{"formula": "near-interface indium vacancy in the Al2O3/As-terminated In0.5Ga0.5As(001) stack", "case": "8.4 Å deep in In0.5Ga0.5As at the lower interface 2, As-terminated In0.5Ga0.5As(001)/Al2O3, 4 As neighbours", "xc": "HSE06 hybrid DFT", "remark": "one site in one model; the defect moves or rebonds away from this site; a broken-symmetry spin state; this method missed its lab check", "effective Hubbard correlation energy U of the defect at charge -1 [eV]": 0.16}
{"formula": "polar orthorhombic (Pca21) ZrO2 with Al on 6.25% of the cation sites and W on 3.12% of the cation sites", "case": "stress-free, one quasi-random Zr29Al2WO64 cell, lowest unconstrained path found for polarization reversal in 32 formula units", "xc": "HSE06 on r2SCAN+rVV10 geometries", "theoretical electronic band gap (at the transition state) [eV]": 4.15}
{"formula": "HfSi", "sg": "Pnma, #62", "case": "C interstitial paired with a Hf vacancy", "xc": "RPBE + defect scattering theory", "remark": "not checked against measurements; only the initial slope, as a whole at.% may add far less; spin-orbit coupling would change it; another form may be the real one", "isotropic average of the dilute-limit defect resistivity per at.% [μΩ cm per at.%]": 133}
{"formula": "HfSiO4", "sg": "I41/amd, #141", "case": "Si antisite on the Hf site paired with a Si antisite on the Hf site, charge +1, spin 1/2, about C1 symmetry, nucleus: Si with 4 O at 1.61 to 1.70 Å, 1.7 Å from the atom with the most spin", "xc": "HSE06 hybrid DFT", "remark": "the isotropic part lacks core polarization", "isotropic part of the ²⁹Si hyperfine tensor [MHz]": 32.9, "²⁹Si anisotropic hyperfine parameter b (with A∥ = a + 2b) [MHz]": -1.04}